DFT results

compound, space group, method, remark, energy of mixing from Al5N2P3 and Al5N2Sb3 in the Imm2 structure [meV/atom]
monoclinic Al₅N₂SbP₂, Cm, DFT (LDA), doubtful: it includes the strain energy of another functional's geometry, 5.897